Computed values

formula; space group; system; method; remark; A_iso(⁶⁹Ga) [MHz]; axial hyperfine coupling constant b of ⁶⁹Ga (with A∥ = a + 2b) [MHz]
wurtzite GaN; P63mc; Si on Ga's site next to a vacancy of Ga, charge +1, spin 3/2, about C1 symmetry, nucleus: Ga with 4 N at 1.92 to 1.98 Å, 5.16 Å from the atom with the most spin; PBEsol on HSE06 geometries; "a state with opposed spins is lower; the ground state is unsure; the isotropic part lacks core polarization"; -31.7; -0.63
β-gallium oxide; -; (N_O–N_O) defect complex, charge -1, spin 1/2, on the O site with 3 Ga at a mean 1.87 Å and the O site with 3 Ga at a mean 1.87 Å, about C2h symmetry, nucleus: Ga with 1 N at 1.85 Å and 3 O at 1.85 to 1.88 Å, 1.85 Å from the atom with the most spin, mean of 4 alike; HSE06 hybrid DFT; "this charge is never the stable one; the isotropic part lacks core polarization"; -84.1; 2.33
gallium arsenide (GaAs); -; (H_i–V_As) defect complex, charge -1, spin 1/2, about C1 symmetry, nucleus: Ga with 3 As at 2.48 to 2.50 Å and 1 H at 2.56 Å, with the most spin; DD-PBE0 on HSE06 geometries; "this charge is never the stable one; the isotropic part lacks core polarization"; 2029; 61.5
IGZO (InGaZnO4); P2/m; (F_i–Si_Ga) defect complex, Ga and Zn ordered in rows, charge +1, spin 1/2, about C1 symmetry, nucleus: Ga with 4 O at 1.82 to 1.86 Å, 1.82 Å from the atom with the most spin; PBEsol on HSE06 geometries; "a lower, rearranged state exists; the isotropic part lacks core polarization"; -60.0; -1.14